Simulation summary

According to rev-vdW-DF2 on r2SCAN+rVV10 geometries, one V atom on free-standing monolayer 1T-PtS2 with one S vacancy in the upper face (remark: the same calculation in r2SCAN+rVV10 missed its lab check; a lower state that displaces an atom of the sheet isn't counted) has an E_bind at the most favourable binding site, free-atom reference, positive when bound of 4.81 eV.
According to transition-state theory with Eckart tunneling on ωB97M-V//ωB97X-D3(BJ), the gas-phase protolysis Al(CH3CH(CH3)O)(CH3)(OH) + H2O → Al(CH3CH(CH3)O)(OH)2 + CH4 (remark: this method missed its lab check on rates) has a common logarithm of the limiting high-pressure reaction probability per collision at 100 °C of -4.8, a common logarithm of the limiting high-pressure reaction probability per collision at 200 °C of -4.8, a common logarithm of the limiting high-pressure reaction probability per collision at 300 °C of -4.8 and a common logarithm of the limiting high-pressure reaction probability per collision at 400 °C of -4.7.
According to HSE06 on r2SCAN geometries, an O atom (bonded to 4 Zn; 2.95 Å from the defect) at an O vacancy holding one H (charge +1; as H on metal; the missing O was bonded to 1 In and 3 Zn; nearest metals Zn at 1.7 Å, Zn at 2.2 Å, In at 2.2 Å, Zn at 2.5 Å and Zn at 3.2 Å) in amorphous indium-zinc oxide (1:3 In:Zn) (remark: such values missed their lab check; a learned potential made the glass) has a C_Q (e²qQ/h) of ¹⁷O of 1.34 MHz.
According to DD-r2SCAN, a V_C-F_C pair in 4H-carborundum (space group P63mc) (C(k) and C(k) sites, total magnetization 1 μ_B (q = +2) and 0 μ_B (q = +1), metastable structure at q = +1) (remark: such values missed their lab check) has a vertical transition energy for radiative electron capture, initial charge state +2 of 1.45 eV, a vertical optical ionization energy, electron to the conduction band, initial charge state +1 of 2.50 eV, an E_em for hole capture at q = +1 (vertical, if radiative) of 1.00 eV and an E_abs for hole photoemission to the valence band from q = +2 (vertical) of 2.05 eV.